Computed values

In3GaTeS3 (Pm) by PET-MAD-S 1.6 (machine-learned potential) → bulk modulus 25 GPa
Ga2Al4P3As3 (P-4m2) by r2SCAN → average volume per atom 21.6 A^3/atom
Hf5Mo (Cmmm) by PBEsol (remark: without LO-TO splitting) → ω_max(Γ) 188 cm⁻¹
MgHgS2 (R-3m) by PET-OMAD-S (machine-learned potential) → softest optical mode frequency at q = 0 (negative if unstable) 79.13 cm⁻¹
Sr2InO4 (I4/mmm) by HSE06 → bulk modulus 108 GPa
BaSrPdAg (Amm2), -1% biaxial strain in the (001) plane by vdW-DF-cx → DOS near EF (about ±0.2 eV) 0.491 states/eV per atom, ⟨vF⟩ 5.217 10⁵ m/s, total energy per atom referenced to zero strain 1.220 meV atom⁻¹, average of the two in-plane principal stresses (tension taken as positive) -0.644 GPa
ZrSn3Se8 (P2/m) by rVV10 → ΔEf -0.51 eV per atom
SeO2 (P4_2/mbc), -3% biaxial strain in the (001) plane by r2SCAN+D3(BJ) (remark: without LO-TO splitting) → ω_max(Γ) 946 cm⁻¹
Cs2CaTeS (Ima2) by HSE06 → computed band gap 2.97 eV
InGaAlN3 (P6_3mc) by r2SCAN → ΔEf -0.69 eV per atom
In2SeBr4 (I4/mmm) by HSE06 → softest optical mode frequency at q = 0 (negative if unstable) 18.58 cm⁻¹
Li2Ga (Cmcm), -1% uniaxial strain along [010] by PET-MAD-S 1.6 (machine-learned potential) → softest optical mode frequency at q = 0 (negative if unstable) 72.69 cm⁻¹
Rh2PtNiAl4 (R-3m) by r2SCAN (remark: without LO-TO splitting) → ω_max(Γ) 337 cm⁻¹
Fr2NaScBr2Cl4 (I4/mmm) by r2SCAN (remark: doubtful) → CBM effective mass 2.99 m₀
BaAg2Si2 (I4/mmm), -2% biaxial strain in the (110) plane by r2SCAN → unit-cell edge length a 4.569 angstrom, c 10.21 angstrom, theoretical density 6.381 g/cm3, nearest-neighbor distance averaged over all atoms 2.681 angstrom, shortest Si–X distance (X in the first shell) 2.344 angstrom, maximum distance from Si to its first-shell neighbors 2.669 angstrom
TaMo5 (Cmmm) by LDA → DOS near EF (about ±0.2 eV) 0.523 states/eV per atom
CdIn4P4Se (R3m) by PBEsol (remark: without LO-TO splitting) → ω_max(Γ) 323 cm⁻¹
Ga2AlBP4 (R3m) by r2SCAN0+SOC → computed band gap 2.51 eV
Sc2ZrGaN (P4/mmm) by PBEsol → softest optical mode frequency at q = 0 (negative if unstable) 138.6 cm⁻¹
Ti4AuZnC2 (P-6m2) by HSE06 → computed band gap 0.00 eV
YCu4In (F-43m) by PET-OMAD-S (machine-learned potential) → bulk modulus 102 GPa
Al2SnSe (I-42d), +3% biaxial strain in the (110) plane by GW (G0W0 from HSE06) → computed band gap 1.45 eV
RbAu3Si (R3m), +1.5% biaxial strain in the (11-20) plane, other dimensions held by PET-OMat-S (machine-learned potential) → softest optical mode frequency at q = 0 (negative if unstable) 32.80 cm⁻¹
Be2PbZnTe4 (P3m1) by PBEsol (remark: doubtful) → ⟨ε∞⟩ 10.05, mean long-wavelength refractive index 3.170